At the r²SCAN+rVV10 level, one N2 molecule in a-SiC:H (42 at.% H, Si$_{40}$C$_{44}$H$_{60}$) (at one cell's lowest site, centred 2.46 Å from the nearest atom of the undisturbed glass, closest contact N to H 2.40 Å) (remark: not checked against measurements; the glass is a bond-switching model) shows an incorporation energy E$_{inc}$ (free-gas reference, negative means bound) of -0.18 eV and a zero-point vibrational energy (ZPVE) correction to the solution energy of 0.03 eV.
At the B2GP-PLYP-D3(BJ)//ωB97X-D3(BJ) level, the I⁻ + SiBr⁺ ion-pair channel of gas-phase SiBrI under electron impact (remark: not checked against measurements) shows a thermochemical onset at 0 K of 7.21 eV.
At the PBEsol level, Zn$_\text{i}$ diffusion in β-gallium oxide (path: the lowest for long-range travel along one line, charge +2) (remark: a rival form or path lies close; an unconfirmed saddle; not checked against measurements) shows a pressure derivative of the migration barrier, dE_m/dP of -3.3 Å3, a ∂E$_{m}$/∂ε$_{biax}$ in the (001) plane, tensile strain positive of -71 meV/% and a change in migration barrier per unit tensile strain, uniaxial stress along [100] of -27 meV/%.
According to PBEsol on r²SCAN+rVV10 geometries, a free-standing (101) film of 6 cation layers cut from tetragonal (P42/nmc) ZrO2 (indexed on a 3.6 × 3.6 × 5.2 Å cell, bare, doped with 1 Ti for Zr per 45 Å² cell, dopants in the second cation layer) (remark: the same calculation in r2SCAN+rVV10 missed its lab check) has a dopant segregation energy from the center of the film (negative when segregation is favored) of -0.120 eV per Ti.
At the RPBE level, the Mn–vacancy complex (Mn$_\text{Mo}$–V$_\text{Mo}$) in body-centered cubic molybdenum (in the lowest form on its migration path) (remark: a doubtful electronic state) shows a local moment of the impurity atom of 2.8 Bohr magnetons and a total magnetization change on defect formation of 2.5 Bohr magnetons.
According to TASK on r²SCAN geometries, InAs (F-43m) at 6.25% Mg occupancy of the In site (1.1×10²¹ Mg atoms per cm³) (periodic array of neutral dopants, at the undoped r2SCAN+rVV10 lattice, no spin-orbit coupling) (remark: the same calculation in HSE06 missed its lab check) has a Burstein–Moss shift ΔE$_{BM}$ (undoped host, rigid bands, same hole concentration) of 0.574 eV, a rigid-band optical mass of the undoped host at the same hole density of 0.484 m_e and an unscreened ħω_p (undoped host, rigid bands, same hole concentration) of 1.78 eV.
At the LAK on r²SCAN geometries level, an O atom (bonded to 2 In and 1 Ga; 3.25 Å from the defect) at an O vacancy holding two H (charge 0; as two H on metals; the missing O was bonded to 2 Ga and 1 Zn; nearest metals Zn at 1.7 Å, Ga at 2.0 Å, Ga at 2.7 Å, Zn at 2.8 Å and Zn at 3.5 Å) in low-density a-InGaZnO$_{4}$ model with ρ = 5.24 g·cm⁻³ (remark: such values missed their lab check; a learned potential made the glass; includes a lasting rearrangement of the glass) shows an oxygen-17 quadrupolar coupling C_Q of 4.35 MHz.
According to HSE06 on r²SCAN+rVV10 geometries, polar orthorhombic (Pca21) Hf$_{0.5}$Zr$_{0.5}$O$_{2}$ with N on 9.38% of the anion sites and compensating vacancies on 4.69% of the O sites (stress-free, one quasi-random Hf16Zr16O55N6 cell, uniform polarization reversal through the tetragonal structure) (remark: not checked against measurements; a more distorted form of the stress-free polar phase is lower; the tetragonal structure is distorted; the reversed state isn't stable) has an energy barrier to the tetragonal phase of 22.3 meV per formula unit.
At the DD-PBE0 level, hydrogen interstitial (H_i) in a-In-Ga-Zn-O with In:Ga:Zn = 2:1:1 (171-atom sample no. 8, Fermi level at the conduction band minimum, against ½H2) (remark: a learned potential made the glass; not checked against measurements) shows a formation energy of the most favorable site in the +1 charge state of -1.10 eV and a formation energy at the most stable site in charge state -1 (hydride only at charge -1) of 0.51 eV.
At the ωB97M-V//ωB97X-D3(BJ) level, the gas-phase dissociation AcOEt⁻ (in loosely held pieces) → CH3C(O)OCH2⁻ + CH3 (parent molecule: ethyl acetate) (remark: not checked against measurements; the ion is at best metastable) shows a dissociation energy at 0 K of 2.89 eV.
According to r²SCAN+rVV10, the reaction N-H* + Mo(NMe2)4 → N-Mo(NMe2)3* + HNMe2 (Mo(NMe2)4 = tetrakis(dimethylamido)molybdenum) at a full inhibitor layer of acetic acid (bound by AcOH + NH2* → C2H3O2* + NH3; 4.3 per nm²) on amorphous Si3N4 with 4.3 NH2 and 4.3 NH per nm² (1.16 nm² cell) (remark: not checked against measurements; its edge-sharing tetrahedra may be unusually reactive; one patch of a glass that a learned potential made; the slab has a lower form) has an E$_{TS}$ − E(separated reactants) of 1.17 eV, an activation barrier relative to the adsorbed state of 1.86 eV and a change in transition-state energy due to the inhibitor (inhibited − uninhibited, most favorable site on each) of 1.29 eV.
According to transition-state theory on ωB97M-V//r²SCAN+rVV10, the reaction O-H* + O-Si(nPr)Cl2* → (O)2Si(nPr)Cl* + HCl (later ligand exchange; following O-H* + Si(nPr)Cl3 → O-Si(nPr)Cl2* + HCl; the grafted Si is bonded to one O of the surface) on amorphous SiO2 with 4.1 OH per nm² (1.45 nm² cell) (remark: r2SCAN+rVV10 missed its lab check on barriers; a higher saddle may lie on the way; one patch of a glass that a learned potential made) has a log10 k (k in s⁻¹) at 100 °C of -6.5, a log10 k (k in s⁻¹) at 200 °C of -2.7, a log10 k (k in s⁻¹) at 300 °C of -0.2 and a log10 k (k in s⁻¹) at 400 °C of 1.5.
At the LDA + Landauer transport level, the fcc Ir(111) / 2 atomic planes of hcp Ti(0001) / fcc Ir(111) junction (listed from the bottom up, matched at 16:13:16 surface cells, strained by up to 1.8%, each crystal's close-packed rows turned from the last one's by 14° then 14°, the two leads aligned) (remark: the same calculation in r2SCAN missed its lab check on sharp joins of pure metals; an idealized interface; a layer is distorted or partly rebuilt; its magnetic state is unsure; a lower structure may exist) shows a spin-up channel area-specific resistance of 3.21 fΩ m² and an AR_↓ of 3.21 fΩ m².
According to r²SCAN+rVV10, the reaction [C6H17N2Si]* + CoCp(CO)2 → [C6H17N2Si]Co(C5H5)(CO)* + CO (CoCp(CO)2 = dicarbonyl(cyclopentadienyl)cobalt) at a full inhibitor layer of bis(dimethylamino)dimethylsilane (bound by SiMe2(NMe2)2 → SiC6H17N2* + ½ H2; 1.9 per nm²) on bare Ru(0001) (1.57 nm² cell) (remark: its electronic state is in doubt) has a reacting Co···N separation at the transition state of 2.20 Å and a reacting Co···C separation at the transition state of 2.35 Å.
At the r²SCAN ΔSCF level, a Ga atom (neighbours O at 1.80, 1.87 and 1.90 Å; H at 1.59 Å; nearest metal In at 3.03 Å; 1.59 Å from the defect) at an O vacancy holding one H (charge -1; as H on metal; the missing O was bonded to 2 In and 1 Ga; nearest metals Ga at 2.0 Å, In at 2.7 Å, In at 3.0 Å, In at 3.1 Å and In at 3.4 Å) in non-crystalline In–Ga–Zn oxide with [In]:[Ga]:[Zn] = 10:1:1 (remark: not checked against measurements; a learned potential made the glass; it may ionize in a larger cell; metals trap two of the electrons, and in HSE06 such forms are almost never as stable as charge +1; includes a lasting rearrangement of the glass; without the cell's charged background, about 0.2 eV higher per unit of positive charge) shows a Ga 2p binding energy relative to the average for gallium in the defect-free film of 0.15 eV.
According to RPBE, a 5-atom Ru cluster on bare TiN(100) (unreacted with the surface) (remark: the same calculation in r2SCAN+rVV10 missed its lab check) has an energy of the heaped or upright form less the flat-lying form of -0.99 eV.
According to ωB97M-V/SMD//B3LYP-D4, the second transition state in the aqueous cleavage of the Ge-Ge bond of Ge(GeH3)(SiH3)(OH)-GeH3 (a cluster model of SiGe) by F⁻ (3 further explicit waters, etchant at 1 mol/L, direct path with no adduct; at this point: H transfer) has an IAO partial charge of the central Ge of 0.91 e and a q$_{IAO}$(leaving Ge) of -0.08 e.
At the HSE06 level, Cr incorporated on the Hf sublattice in baddeleyite-type hafnium oxide (charge +1, spin 1/2, about C1 symmetry, nucleus: Hf with 7 O at 2.02 to 2.25 Å, 3.1 Å from the atom with the most spin) shows a Voronoi spin population of the atom of 0.005 electrons, an integrated s spin density inside the atomic PAW sphere of 0.001 electrons, a N$_{p}$↑ − N$_{p}$↓ in the atom's PAW sphere of 0.001 electrons and an integrated d spin density inside the atomic PAW sphere of 0.003 electrons.
At the r²SCAN + SOC level, ZrRhGe [Pnma] (r2SCAN structure, axes b < a < c) shows a Sharvin conductance per unit area through the (111) plane of 0.441 ×10¹⁵ S/m².
According to PBE0-D3(BJ)/SMD//B3LYP-D4, the H$_{2}$SO$_{4}$-assisted Si-O hydrolysis step in aqueous etching of SiO$_{2}$ (modeled by the Si(OH)F$_{2}$-OSiH$_{3}$ cluster) (3 further explicit waters, etchant at 1 mol/L, its parts already together, associative path) (remark: this method missed its lab check; the change with temperature is unreliable) has a log10(k$_{Eyring}$/s⁻¹) per bond at 80 °C with 1 mol/L pre-associated etchant of 3.0 and a log10(k$_{Eyring}$/s⁻¹) per bond at 160 °C with 1 mol/L pre-associated etchant of 3.0.
At the r²SCAN+rVV10 level, polar orthorhombic (Pca21) HfO$_{2}$ with Gd on 12.5% of the cation sites and compensating vacancies on 3.12% of the O sites ((111) film at -2% biaxial strain, one quasi-random Hf28Gd4O62 cell, single domain, axis 1 the long one and 3 along the polarization as counted from fluorite) (remark: not checked against measurements) shows an e33 of -1.16 C m⁻², an e31 of -0.54 C m⁻², an e32 of -1.07 C m⁻², an e15 of 0.13 C m⁻² and an e24 of 0.65 C m⁻².
According to r2SCAN, H_O in a-InZnO (In:Zn = 2:1) (charge +1, with H bonded to Zn at 1.70 Å, In at 1.93 Å, and 2.88 Å from the nearest O) (remark: a learned potential made the glass; this method's wavenumbers just missed their lab check) has a largest harmonic wavenumber of the hydrogen vibrations of 1443 1/cm and a Bader charge on H of -0.43 e.
According to r²SCAN-D4//ωB97X-D3(BJ), the homogeneous gas reaction in which GeH$_{4}$ and SiH$_{2}$Cl$_{2}$ swap ligands to yield GeH$_{3}$Cl and SiH$_{3}$Cl (remark: not checked against measurements) has a Δ‡H at 298 K (singlet PES, referenced to separated reactants) of 176.2 kJ/mol.
At the r2SCAN level, antipolar o-Hf$_{0.5}$Zr$_{0.5}$O$_{2}$ (Pbca) with Ge substituted at 6.25% of the cation sites (clamped to the polar phase's (001) plane at -3% biaxial strain, in its own lowest orientation, one quasi-random Hf15Zr15Ge2O64 cell) (remark: not checked against measurements) shows a shortest pseudocubic lattice parameter of 4.878 Å, a middle pseudocubic lattice parameter of 5.143 Å and a longest pseudocubic axis of 5.251 Å.
According to rev-vdW-DF2, the formation of TiCl$_{2}$* and N(CH$_{3}$)$_{2}$* from Ti(N(CH$_{3}$)$_{2}$)Cl$_{2}$* on the Al-terminated (110) facet of γ-phase TiAl (remark: this method missed its lab check) has an activation barrier relative to the adsorbed reactant of 0.93 eV.
According to HSE06, regular hafnium-oxygen bond near the interface of amorphous HfO$_{2}$ on amorphous In$_{2}$O$_{3}$ (1.5 Å into the amorphous HfO2 from interface 2, total charge 0, reaction: Hf-O + H2O → Hf-OH + H-O) (remark: one path at one site in one model; the bonds that change differ from those named; not checked against measurements) has an energy of the initial state with respect to the neutral site plus free H$_{2}$O of 0.08 eV, an E$_{TS}$ relative to neutral site + H$_{2}$O(g) of 0.94 eV and a ΔE$_{FS}$ vs. neutral site + H$_{2}$O(g) of 0.64 eV.
At the r²SCAN+rVV10 level, single Sr atom on freestanding pristine monolayer 1T-ZrS$_{2}$ (where it lands, in a periodic sheet of 48 atoms) (remark: the spin state depends on the k-mesh) shows an absolute HOMO level on the vacuum scale, atom side of -3.93 eV and a LUMO energy relative to the vacuum level on the atom's side of -3.83 eV.
According to r²SCAN+rVV10, a Cl atom (bonded to Hf) of intact adsorbed HfCl4 on clean α-Al$_{2}$O$_{3}$(0001) (coverage 0.73 per nm²) (remark: at best metastable, as a reacted form is lower) has a r(Cl-Hf) of 2.41 Å and a height z (z = 0 at the top heavy atom of the adsorbate-free surface) of 2.7 Å.
According to r²SCAN+rVV10 with HSE06 band edges, an Al interstitial defect in zinc-blende gallium antimonide (in the growth that favours it most, with chemical potentials relative to the elements of -0.06 eV for Al) (remark: an unsure finite-size correction; a lower state may be missing; not checked against measurements) has a formation energy in the +1 charge state with the Fermi level at the valence band maximum of 1.88 eV and a ΔH$_{f}$ (E$_{F}$ = E$_{VBM}$ + E$_{g}$/2) of 2.32 eV.
According to TASK on r²SCAN+rVV10 geometries, (0001)-oriented wurtzite Al$_{0.67}$Sc$_{0.33}$N between shorted (111)-oriented platinum electrodes (8 cation planes thick, ordered alloy with zigzag chains of the rarer cation, fcc Pt strained to fit the film, abrupt single-domain model, with Mg in place of all the outermost cations at its top interface, polarized away from the top interface) (remark: the same calculation in HSE06 missed its lab check) has an electron barrier Φ$_{e}$ at the interface with negative bound polarization charge of 2.72 eV, an electron barrier height for polarization directed toward the interface of 2.62 eV, a p-type SBH (polarization away from the interface) of 1.19 eV and a φ$_{Bp}$ at the interface where P points from the film into the electrode of 1.29 eV.
At the r²SCAN+rVV10//rev-vdW-DF2 level, the reaction RuH* + H* → Ru* + H2* on Ru/Si-terminated CsCl-type RuSi(110) (remark: this method puts whole depositions too far uphill) shows a ΔE$_{r}$ (each adsorbed species calculated separately) of 0.15 eV.
At the optB88-vdW//rev-vdW-DF2 level, the dissociation of adsorbed CCH$_{2}$CH$_{2}$C into adsorbed CCH$_{2}$CHC and H on Ir(211) (remark: not checked against measurements) shows a ΔE$_{r}$ (each adsorbed species calculated separately) of 0.01 eV.